DFT results

decomposition of surface-bound Si3H8 to SiH3SiH2SiH2* and H* on Ru/Si-terminated CsCl-type RuSi (110) by harmonic transition-state theory on rev-vdW-DF2 (remark: this method missed its lab check on barriers; an adsorbate has partly split; the surface itself rearranges; it probably has a faster way to split) => log10 of the forward rate constant in s⁻¹ (200 °C) 4.9, log10 of the forward rate constant in s⁻¹ (300 °C) 6.2, log10 of the forward rate constant in s⁻¹ (400 °C) 7.1, log10 of the backward rate constant in s⁻¹ (300 °C, per site at unit coverages) 6.8
monoclinic HfO2 (space group P21/c), vacancy-Si pair (V_Hf–Si_Hf), at the global minimum of its migration energy profile by DFT-r2SCAN (remark: a rival form or path lies close; an unsure charge correction; not checked against measurements) => relaxation volume (charge -4, Fermi level at the valence band top) 12.4 Å³, relaxation volume (charge -4, Fermi level at the conduction band bottom) 8.9 Å³
OH-terminated amorphous SiO2 (4.1 OH nm⁻²), butanoic acid adsorbed, 1.45 nm² supercell by transition-state theory on ωB97M-V//r2SCAN+rVV10 (remark: not checked against measurements; one patch of a glass that a learned potential made; the slab has a lower form) => Arrhenius activation energy of molecular desorption (250 °C) 1.21 eV, log10 of the rate constant of molecular desorption in s⁻¹ (150 °C) 4.1, log10 of the rate constant of molecular desorption in s⁻¹ (250 °C) 6.9, log10 of the rate constant of molecular desorption in s⁻¹ (350 °C) 8.8, log10 of the rate constant of molecular desorption in s⁻¹ (450 °C) 10.1
diamond cubic Si (space group Fd-3m), Al on Si's site next to a vacancy of Si, charge 0, spin 1/2, about C2h symmetry, nucleus: Al with 6 Si at 2.75 to 2.80 Å, part of the defect, 2.75 Å from the atom with the most spin by PBEsol on HSE06 geometries (remark: sensitive to the k-mesh) => quadrupole coupling eQVzz/h of ²⁷Al 1.92 MHz, net spin on the atom (in its Voronoi cell) 0.029 electrons
elementary step CH3CH2OH* → CH3CHOH* + H* on Cl-covered Rh(111) with 6.0 preadsorbed Cl atoms per nm², surface cell area 1.01 nm² by harmonic transition-state theory on optB88-vdW//rev-vdW-DF2 (remark: the same calculation in rev-vdW-DF2 missed its lab check on clean surfaces' barriers; any barrier to entering the layer is left out) => log10 of the reaction probability per collision from the gas (300 °C, if the layer doesn't block it) -3.2
Cu_n cluster (n = 4) adsorbed on a 1T-phase PtSe2 monolayer, most stable structure located, not reacted with the substrate by rev-vdW-DF2 (remark: the same calculation in r2SCAN+rVV10 missed its lab check) => binding energy per atom against isolated adatoms (positive if bound) 0.43 eV, energy per atom relative to the bulk metal 1.35 eV, binding energy per atom against free atoms (positive if bound) 2.25 eV, energy to split into adsorbed clusters of 2 and 2 atoms 1.25 eV
4H-SiC, O-C pair (O_i–C_Si), 4H, q = 0, C1 defect symmetry by HSE06 at r2SCAN's lattice => bond length O-C (at the defect) 1.401 Å, bond length C-C (the shortest at the defect) 1.559 Å
a-InGaZnO4, O atom (bonded to 1 In and 2 Ga; 3.11 Å from the defect) at an O vacancy holding one H (charge +1; as H on metal; the missing O was bonded to 1 In, 1 Ga and 1 Zn; nearest metals Ga at 2.0 Å, In at 2.3 Å, Zn at 2.5 Å, Ga at 2.8 Å and Ga at 3.2 Å) by DFT-r2SCAN (remark: not checked against measurements; a learned potential made the glass; without the cell's charged background, about 0.2 eV higher per unit of positive charge; with the core hole its sign may differ) => initial-state O 1s binding-energy shift (relative to its element's mean in the defect-free film) 0.34 eV, initial-state O 1s binding-energy shift (relative to the same atom without the defect) 0.10 eV